With PBEsol, we obtain for Sn2Mn3V3 in P-6m2, hexagonal (+1.6% (0001) biaxial strain, out-of-plane dimension fixed) a density of states within about 0.2 eV of the Fermi energy of 0.914 states/eV per atom, a spin polarisation near the Fermi level of 14.73 %, a largest local magnetic moment (spin contribution) of 1.468 Bohr magnetons, a strain-induced change in total energy of 6.896 meV per atom and an average of the two in-plane principal stresses (tension taken as positive) of 4.765 GPa.
With MACE-MPA-0 (machine-learned potential), we obtain for ScGaCu2O4 in P-3m1, trigonal (in the unit cell of Cu2GaAlO4) an elastic stiffness coefficient c44 of 13.38 GPa.
With r2SCAN, we obtain for Zr2Pb4Sb2O13 in Imm2, orthorhombic (at 9 GPa) a theoretical E_gap of 1.93 eV.
Calculations on BaAl2ZrO6 in R32 with vdW-DF yield a harmonic average of the effective mass of holes over crystal directions of 1.066 m0.